Simulation summary

Compound & Space group & System & Theory & Remark & Equilibrium activation energy of diffusion by Zr vacancies, from its most stable site (Zr-rich) [eV] & Equilibrium activation energy of diffusion by Zr vacancies, from its most stable site (B-rich) [eV] \\
\hline
ZrB2 & P6/mmm & dissolved Ta, rich limits set by the pure elements or spontaneous vacancies, ignoring other compounds & RPBE on r²SCAN geometries & the same calculation in r2SCAN missed its lab check; may not be converged with the cell's size; this route is in doubt & 11.39 & 8.40 \\